Calculated properties

When tetragonal IrRhCo$_2$ in I$\bar{4}$m2, No. 119 is calculated with DFT (PBEsol), the density of states N(E) averaged over approximately E$_F$ ± 0.2 eV is 1.339 states/eV per atom, the Fermi velocity averaged over the Fermi surface is 3.416 10⁵ m/s, the spin polarisation near the Fermi level is -9.45 %, the Hill shear modulus is 163.4 GPa, the E$_{Hill}$ is 409.6 GPa and the second-order elastic constant C$_{11}$ is 412.0 GPa.
When a neutral Kr interstitial in GaBP2 in P-4m2 (32-atom cell, from the pure elements) is calculated with PET-OMat-S (machine-learned potential), the E$_{form}$ is 6.99 eV.
When the monoclinic Sr$_2$AlGeP (010) surface in P2$_1$/m, No. 11 (4.2 Å thick film) is calculated with DFT (PBEsol), the surface energy per unit area is 0.59 J/m².
When FeCoGe4 in Cmmm is calculated with vdW-DF2, the net spin moment is 0.06 μB per atom.
We ran DFT (r2SCAN) on a 2D sheet of CaO$_4$Cl$_2$ and found that its E$_{vac}$ − E$_{VBM}$ is 5.09 eV.
We ran BEEF-vdW on a neutral Pd-on-Sr antisite in SrPd4In in F-43m (24-atom cell) (remark: doubtful) and found that its density of states N(E) averaged over approximately E$_F$ ± 0.4 eV is 0.708 states/eV per atom.
When tetragonal LiCuAg$_2$Cl$_4$ in I$\bar{4}$2m, No. 121 is calculated with hybrid DFT (HSE06), the electron effective mass is 0.39 m₀.
When hexagonal Sc$_4$AlN$_3$ in P6$_3$/mmc, No. 194 is calculated with DFT (r2SCAN), the E$_f$ is -1.75 eV atom⁻¹.
We ran rev-vdW-DF2 on NiAl2O4 in Fd-3m and found that its density of states N(E) averaged over approximately E$_F$ ± 0.4 eV is 0.435 states/eV per atom, its spin polarisation near the Fermi level is -99.92 % and its maximum spin magnetic moment on a single atom is 1.559 Bohr magnetons.
We ran r²SCAN+rVV10 on Ga substituting for Pt in fluorite-type PtAl2 in Fm-3m (1 in 16) and found that its density of states N(E) averaged over approximately E$_F$ ± 0.4 eV is 0.352 states/eV per atom.
We ran hybrid DFT (HSE06) on the (11-20) surface of MgLaNi2Ga2 in P-3m1 (4.2 Å film) and found that its work function Φ is 3.62 eV.
We ran PBEsol+DMFT on tetragonal Ba$_2$AgCuO$_4$ in P4/mmm, No. 123 and found that its highest long-lived on-site d-electron moment in the paramagnetic (PM) phase is 0.013 Bohr magnetons, its largest instantaneous d-shell magnetic moment is 0.364 Bohr magnetons and its quasiparticle mass renormalization is 1.003.
We ran TM on triclinic SrAs$_2$SeS$_3$ in P1, No. 1 and found that its E$_f$ is -0.74 eV atom⁻¹.
When a neutral platinum-on-zirconium antisite (PtZr) in hexagonal Zr$_2$PtPdGa$_2$ in P$\bar{6}$m2, No. 187 (supercell size: 36 atoms) is calculated with DFT (PBEsol), the density of states N(E) averaged over approximately E$_F$ ± 0.4 eV is 0.582 states/eV per atom.
We ran DFT (PBEsol) on the tetragonal CaMgZn$_2$Al (100) surface in I$\bar{4}$m2, No. 119 (8.4 Å thick film) and found that its surface energy per unit area is 0.99 J/m².
When a neutral bismuth-on-iodine antisite (BiI) in a sheet of Bi$_2$O$_2$BrI (supercell size: 24 atoms) is calculated with r²SCAN+D4, the net spin magnetic moment per cell is 2 Bohr magnetons and the maximum spin magnetic moment on a single atom is 1.168 Bohr magnetons.